Task: estimate the r²SCAN result for SiO2 [I-42d, #122].
Answer: enthalpy of formation -3.02 eV/atom
In the lab, SiO2 (alpha, P3121) shows a formation enthalpy of -910.94 kJ/mol (298 K).

Q: What does r²SCAN+U+rVV10 give for MoSi2O7 [P2/c, #13]?
A: The enthalpy of formation is -2.43 eV/atom.

Task: estimate the r²SCAN+rVV10 result for ScBa2LiSi2 [P-4m2, #115].
Answer: enthalpy of formation -0.55 eV/atom

Q: What does r²SCAN give for AlCa2AsO6 [P21/c, #14]?
A: The enthalpy of formation is -2.72 eV/atom.